First-principles data

We ran DFT (PBE) on a 2D slab of In1 Sb1 Te3 (remark: doubtful) and found that its CBM depth below vacuum is 4.50 eV.
We ran DFT (PBEsol) on a 2D slab of Bi5 Sb1 Te9 (in-plane strain: +0.5%, biaxial) and found that its CBM depth below vacuum is 4.51 eV.
We ran HSE06@PBE on a 2D slab of ordered W0.5Mo0.5S2 and found that its CBM depth below vacuum is 3.61 eV.
We ran DFT (r2SCAN) on a 2D slab of Bi1 Sb1 Te3 (remark: doubtful) and found that its CBM depth below vacuum is 4.32 eV.
We ran DFT (r2SCAN) on a sheet of PtS2 (+4% biaxial strain in its plane) and found that its CBM depth below vacuum is 4.82 eV.
We ran HSE03 on a 2D slab of ordered W0.5Mo0.5Te2 (uniaxial strain εxx = +6%, x ∥ shortest lattice vector) and found that its CBM depth below vacuum is 3.98 eV.
When a 2D slab of Cd1 I2 is calculated with DFT (PBEsol), the CBM depth below vacuum is 3.84 eV.
We ran DFT (PBE) on a 2D slab of Ga1 S1 (remark: doubtful) and found that its CBM depth below vacuum is 3.82 eV.